First-principles data

Crystal, System, Theory, Remark, "Lower estimate of log10 of the relative uptake rate, Mo(110) vs. SiO₂, at T = 250 °C", "Lower estimate of log10 of the relative uptake rate, Mo(110) vs. SiO₂, at T = 350 °C", "Upper bound on log10 of the uptake-rate ratio, Mo(110) to SiO₂, at 250 °C", "Upper bound on log10 of the uptake-rate ratio, Mo(110) to SiO₂, at 350 °C"
bare Mo(110) vs. a-SiO₂ (4.1 OH/nm²), "initial uptake of tris(tert-butoxy)(hydroxy)silane with no inhibitor, precursor pressure at the surface 10 Pa", transition-state theory on optB88-vdW//r2SCAN+rVV10 (no better than guessing on published processes), "r2SCAN+rVV10 missed its lab check on sticking probabilities; first steps on ideal surfaces, not a film's selectivity; one patch of a glass that a learned potential made; the limits are for a further step that takes 1 s or no time; the slab has a lower form; this approach missed its lab check on selectivity", 0.0, 2.9, 3.9, 4.6